Calculated properties

1. W (Im-3m), ordered alloy with Ga on 1 of 16 W sites, neutral W15Ga cell of symmetry Pm-3m, in tension along [100], other stresses relaxed: DFT (r2SCAN) length of the most stretched W–W bond at 0% tensile strain 3.181 Å, length of the most stretched W–W bond at 1% tensile strain 3.215 Å, length of the most stretched W–W bond at 2.5% tensile strain 3.266 Å, length of the most stretched W–W bond at 5% tensile strain 3.352 Å, length of the most stretched W–W bond at 7.5% tensile strain 3.440 Å, length of the most stretched W–W bond at 10% tensile strain 3.528 Å